Calculations on YScIn2N4 (R-3m) (at 15 GPa) with hybrid DFT (HSE06) yield a computed direct band gap of 3.539 eV. Calculations on CoLaPoO₆ (P312) ((0001) in-plane biaxial strain of +3%) with DFT (r2SCAN) yield a strain component in the direction normal to (0001) of -3.214 %. With DFT (r2SCAN), we obtain for TiAgF6 (P-1) (+1.5% biaxial strain in the (001) plane, other dimensions held) an avg. NN distance rNN of 1.900 Å, a shortest Ti–X distance (X in the first shell) of 1.829 Å and a first-shell Ti bond distance (max.) of 1.902 Å. Calculations on SnAg₂Y₂ (P2/m) with GAM (remark: doubtful: it relaxed to a cell whose proportions differ from the given one's by over 8%) yield a mean density of states in a window of roughly ±0.4 eV centred on EF of 0.728 states/eV per atom. Calculations on Pd₅Ni (Cmmm) with hybrid DFT (HSE06) yield a mean density of states in a window of roughly ±0.2 eV centred on EF of 0.393 states/eV per atom, a near-EF spin polarization of -50.62 % and a maximum spin magnetic moment on a single atom of 1.474 μ_B. With DFT (r2SCAN), we obtain for SnBa₂ (I4/mmm) (remark: doubtful: it relaxed to a cell whose proportions differ from the given one's by over 8%) a lowest optical-branch frequency at the BZ center (negative for an imaginary mode) of 55.59 cm^-1. With r2SCAN+rVV10, we obtain for ordered Fe₄CoSn₀.₅Ge₀.₅ (I4/mmm) a net magnetization of 2.07 μB/atom. With DFT-PBEsol, we obtain for BiInNa₂Cl₆ (R3) a static dielectric constant of 13.8. With hybrid DFT (HSE06), we obtain for ZrTi₂C (P6₃/mmc) an enthalpy of formation of -0.54 eV per atom. With PET-OMat-S+D3(BJ) (machine-learned potential), we obtain for Sn3Pt2S8Se2 (P3m1) (-1.5% uniaxial strain along [11-20], other dimensions held) (remark: without LO-TO splitting) a maximum zone-center phonon frequency (no LO-TO splitting) of 353 cm^-1. With r2SCAN+D3(BJ), we obtain for 1T-niobium(IV) selenide (at p = 8 GPa) a lowest optical-branch frequency at the BZ center (negative for an imaginary mode) of 166.1 cm^-1. With rVV10, we obtain for WCu₂Br₆ (R-3) (remark: doubtful) a mean density of states in a window of roughly ±0.2 eV centred on EF of 0.461 states/eV per atom and a maximum spin magnetic moment on a single atom of 1.493 μ_B.